{"formula": "GaRu3Ti2", "sg": "#123", "case": "(101) facet, d_slab = 11.5 Å", "xc": "HSE06", "remark": "doubtful: it includes the strain energy of another functional's geometry", "surface energy [J/m²]": 2.99}
{"formula": "AgPt5Si", "sg": "#123", "case": "neutral interstitial H atom, 28 atoms/cell", "xc": "r²SCAN", "largest shift of a host atom [Å]": 0.051}
{"formula": "SnWV", "sg": "#139", "case": "(110) facet, d_slab = 8.9 Å", "xc": "r²SCAN", "remark": "doubtful", "work function [eV]": 4.73}
{"formula": "Ca2Rh4InSb3", "sg": "C222", "case": "Cd substituting for Sb (5-fold site), 1 in 9", "xc": "r²SCAN", "density of states within about 0.4 eV of the Fermi level [states/eV per atom]": 0.544}
{"formula": "MgCaF4", "sg": "#15", "case": "(010) facet, d_slab = 10.8 Å", "xc": "HSE06", "electron affinity [eV]": 1.94}
{"formula": "GaZnAg6", "sg": "#123", "case": "neutral interstitial H atom, 32-atom supercell, referenced to the pure elements", "xc": "r²SCAN+D4", "formation energy [eV]": 0.71}
{"formula": "Ca2HfO4", "sg": "Pbam", "case": "(100) surface, 14.2 Å film", "xc": "r²SCAN", "ionization energy [eV]": 5.87}
{"formula": "Hf2GaC", "sg": "R-3m", "case": "(11-20) surface, 8.1 Å film", "xc": "HSE06", "remark": "doubtful: it includes the strain energy of another functional's geometry", "surface energy [J/m²]": 2.57}
{"formula": "Y3Ag4InS8", "sg": "C2/m", "case": "Hg substituting for Ag (site 1 of 3), 1 in 8", "xc": "PBEsol", "remark": "doubtful", "net spin moment of the cell [μB]": 0.351, "largest spin moment on one atom [μB]": 0.045}
{"formula": "SnGe4", "sg": "#88", "xc": "HSE06", "remark": "doubtful", "computed band gap [eV]": 0.32}
{"formula": "K4HClBr2", "sg": "#10", "case": "substitutional S impurity at the Cl site, 1/4 substitution", "xc": "HSE06", "remark": "doubtful: differences from other cells or methods may come from unequal k-meshes, smearings or other settings", "largest spin moment on one atom [μB]": 0.851}
{"formula": "Au3Pd4Ti4", "sg": "#139", "xc": "EAM (force field)", "remark": "doubtful: it relaxed to a cell whose proportions differ from the given one's by over 8%", "elastic constant C11 [GPa]": 146.8, "elastic constant C12 [GPa]": 149.2, "elastic constant C13 [GPa]": 142.1, "elastic constant C33 [GPa]": 149.4, "elastic constant C44 [GPa]": 67.62}
{"formula": "Ga2FeRu3", "sg": "#123", "case": "substitutional Ge impurity at the Ga site, 1/8 substitution", "xc": "PET-OMat-S (machine-learned potential)", "substitution energy [eV]": 0.00}
{"formula": "PtRu4", "sg": "#194", "xc": "PBEsol", "volume [Å³ per atom]": 13.7}
{"formula": "CuNiCaSi2", "sg": "#119", "case": "neutral Ni vacancy, 25-atom supercell, referenced to the pure elements", "xc": "HSE06", "remark": "doubtful: it includes the strain energy of another functional's geometry", "formation energy [eV]": 1.78}
{"formula": "GaIn4Te3Se2", "sg": "#166", "case": "(11-20) facet, d_slab = 8.4 Å", "xc": "r²SCAN", "computed band gap [eV]": 0.00}